Computed values

Compound	Functional	Remark	Result
single Co adatom on a 1-ML pseudomorphic Co film on Cu(111)	transition-state theory on RPBE with PBEsol's prefactor	not checked against measurements; the added element's arrangement is assumed; only a scale, as the barrier is under 3 kT	k_hop per path along the easiest direction (T = 100 °C) 1.5e+11 s⁻¹; k_hop per path along the easiest direction (T = 250 °C) 3.5e+11 s⁻¹; k_hop per path along the easiest direction (T = 400 °C) 5.6e+11 s⁻¹
single Au atom adsorbed on Ru(0001) with a monolayer of H in the fcc hollow sites	transition-state theory on rev-vdW-DF2	the same calculation in r2SCAN+rVV10 missed its lab check on barriers; the prefactor is assumed, and may be tenfold off	k_hop per path along the easiest direction (T = 25 °C) 3e+08 s⁻¹; k_hop per path along the easiest direction (T = 100 °C) 2.8e+09 s⁻¹; k_hop per path along the easiest direction (T = 250 °C) 3.8e+10 s⁻¹; k_hop per path along the easiest direction (T = 400 °C) 1.7e+11 s⁻¹